Calculated properties

With G0W0@ωB97X-D3(BJ)//ωB97X-D3(BJ), we obtain for gaseous Pd(hfac) (name: (hexafluoroacetylacetonato)palladium) (remark: not checked against measurements) a binding energy of occupied level 31 counted down from the HOMO, degenerate levels counted once of 25.5 eV, a binding energy of occupied level 32 counted down from the HOMO, degenerate levels counted once of 32.6 eV, a binding energy of occupied level 33 counted down from the HOMO, degenerate levels counted once of 38.2 eV and a binding energy of occupied level 34 counted down from the HOMO, degenerate levels counted once of 41.0 eV. With G0W0@ωB97X-D3(BJ)//ωB97X-D3(BJ), we obtain for gaseous Rh(dmae)2 (name: bis(2-dimethylaminoethoxo)rhodium) (remark: not checked against measurements) a binding energy of occupied level 31 counted down from the HOMO, degenerate levels counted once of 29.2 eV. With G0W0@ωB97X-D3(BJ)//ωB97X-D3(BJ), we obtain for gaseous Co(acac)(CO) (name: (acetylacetonato)(carbonyl)cobalt) (remark: not checked against measurements) a binding energy of occupied level 31 counted down from the HOMO, degenerate levels counted once of 19.2 eV, a binding energy of occupied level 32 counted down from the HOMO, degenerate levels counted once of 22.5 eV, a binding energy of occupied level 33 counted down from the HOMO, degenerate levels counted once of 23.8 eV, a binding energy of occupied level 34 counted down from the HOMO, degenerate levels counted once of 24.5 eV, a binding energy of occupied level 35 counted down from the HOMO, degenerate levels counted once of 31.3 eV and a binding energy of occupied level 36 counted down from the HOMO, degenerate levels counted once of 34.8 eV. With G0W0@ωB97X-D3(BJ)//ωB97X-D3(BJ), we obtain for gaseous Rh(EtCp)(cod) (name: (1,5-cyclooctadiene)(ethylcyclopentadienyl)rhodium) (remark: not checked against measurements) a binding energy of occupied level 31 counted down from the HOMO, degenerate levels counted once of 25.5 eV and a binding energy of occupied level 32 counted down from the HOMO, degenerate levels counted once of 26.7 eV.